Q: What does rev-vdW-DF2//r²SCAN+rVV10 give for the reaction CH3* + H* → CH4(g) (recombinative desorption) at facing atoms of two dimer rows (Si-CH3 and Si-H) on otherwise clean Si(001)-2×1 (2.36 nm² cell) (remark: r2SCAN+rVV10 missed its lab check on barriers; a bare dimer is flat rather than buckled in some state; a state with two lone dangling bonds may have a lower, spin-polarized form)?
A: The activation barrier is 2.62 eV and the reverse barrier (from the adsorbed products) is 1.27 eV.

Task: estimate the harmonic transition-state theory on RPBE//rev-vdW-DF2 result for CH3C(ads) → CH3(ads) + C(ads) on mixed-terminated (Al/Co) CoAl(110).
Answer: log10 of the forward rate constant in s⁻¹ (200 °C) -6.7, log10 of the forward rate constant in s⁻¹ (300 °C) -3.2 and log10 of the forward rate constant in s⁻¹ (400 °C) -0.8

Task: estimate the rev-vdW-DF2//r²SCAN+rVV10 result for acetone adsorbed on methylated amorphous SiO2 with 2.8 Si-CH3/nm² and 1.4 OH/nm² (model of SiOCH) (lateral cell area: 1.45 nm²) (remark: not checked against measurements; one patch of a glass that a learned potential made; the slab may have a lower form).
Answer: molecular adsorption energy (negative if bound) -0.79 eV

Q: What does rev-vdW-DF2 with spin-orbit coupling give for a 4-layer WS2 slab with the stacking sequence AbA BcB CbC BcB (bottom-up stacking notation, uppercase anions) (remark: not checked against measurements)?
A: The mean electrostatic potential at layer 2's atoms minus layer 1's (from the bottom) is -51.8 mV, the mean electrostatic potential at layer 3's atoms minus layer 2's (from the bottom) is -1.0 mV and the mean electrostatic potential at layer 4's atoms minus layer 3's (from the bottom) is -8.1 mV.